crystal  space group  case  theory  result
quartz (SiO2)  P3221  Ga_Si-Mg_Si, charge 0, spin 1/2, about C1 symmetry, nucleus: O with 1 O at 1.33 Å and 1 Si at 1.72 Å, 1.33 Å from the atom with the most spin  PBEsol on HSE06 geometries  isotropic hyperfine parameter a for ¹⁷O -12.4 MHz; ¹⁷O anisotropic hfi parameter (A∥ − a)/2 -59.7 MHz; nuclear quadrupole coupling constant of ¹⁷O -12.7 MHz; integrated spin magnetization in the atom's Voronoi volume 0.340 electrons
θ-Al2O3  C2/m  F_O-F_O, charge -1, spin 1/2, on the O site with 3 Al at a mean 1.83 Å and the O site with 3 Al at a mean 1.79 Å, about C1 symmetry, nucleus: O with 4 Al at 1.79 to 2.04 Å, 3.08 Å from the atom with the most spin  DFT-HSE06  isotropic hyperfine parameter a for ¹⁷O -55.9 MHz; ¹⁷O anisotropic hfi parameter (A∥ − a)/2 -5.40 MHz; nuclear quadrupole coupling constant of ¹⁷O -1.28 MHz; EFG asymmetry (Vxx − Vyy)/Vzz 0.45; integrated spin magnetization in the atom's Voronoi volume 0.048 electrons; atomic s spin population ρs (PAW sphere) 0.006 electrons